Ba₆NiAg₃ intermetallic (P2₁/c, no. 14) by r²SCAN → principal EFG component V_zz at the Ni site -1.37 ×10²¹ V/m², electric field gradient asymmetry η at the nickel nucleus 0.58, abs(C_Q) for Ni 5.38 MHz, highest-frequency Ni NQR line 2.84 MHz
AlPSe2S2 (P1) by r2SCAN+rVV10 shifted to the HSE06 gap → n (λ = 589 nm, E at 30° to c) 2.45, refractive index n at 47° from [100] (λ = 589 nm) 2.53, refractive index n at 43° from [100] (λ = 589 nm) 2.55
YRuAl intermetallic (Pbcm, no. 57) by r²SCAN → unscreened Drude plasma energy 2.75 eV, minimum unscreened plasma energy over polarizations 2.23 eV, first (lowest) plasmon energy 15.93 eV, localised surface plasmon Q factor (−ε_1/ε_2) for 633 nm light 0.05, percentage of solar radiation absorbed by an opaque slab 43 %, luminous transmittance of a 10 nm thick film 23 %
Na₃Tb₂ScTe₆ (sodium terbium scandium telluride) (C2/m, no. 12) by r2SCAN+rVV10 (remark: 4f levels left out) → formation energy relative to the convex hull 6 meV atom⁻¹, ρ_calc 5.47 g/cc, formation enthalpy with spin-orbit coupling -1.500 eV/atom
Ba₈Rh₃RuO₁₆ (barium rhodium ruthenium oxide) (I4/mmm, no. 139), 99Ru Mössbauer spectrum by r²SCAN → isomer shift at Ru nuclei with respect to a metallic Ru absorber -0.12 mm/s, quadrupole coupling eQV_zz at the Ru site -0.42 mm/s, principal EFG component V_zz at the Ru site -5.37 ×10²¹ V/m², electric field gradient asymmetry η at the ruthenium nucleus 0.00
YCuAl₂ intermetallic (R-3m, no. 166) by r²SCAN → volume 17.9 A^3/atom
Y₄RhSn intermetallic (C2/c, no. 15) by r²SCAN → volume 27.8 A^3/atom
FrHgCmSe₃ (Cmcm, no. 63) by HSE → calculated electronic band gap 2.22 eV